IrNiGe2(010) slab (No. 11), 7.2 Å film by PW91 => electron work function 4.51 eV
BaMg2Tl(110) slab (No. 225), 10.8 Å film by PBE+D3(BJ) => electron work function 2.35 eV
AuCd-type MoIr(100) slab, 11.1 Å film by PBE => electron work function 4.79 eV
Ru2RhCo2 (R3m), (11-20) surface, 7.8 Å film by r2SCAN (remark: doubtful) => electron work function 4.38 eV